DFT results

Compound & Space group & System & Functional & Bulk modulus [GPa] \\
\hline
Ti2CuSb3 & P-4m2 & keeping the CuTa2Sb3 lattice & r2SCAN & 102 \\
Zn6Au2PdTa3 & Cmmm & - & PBEsol & 162 \\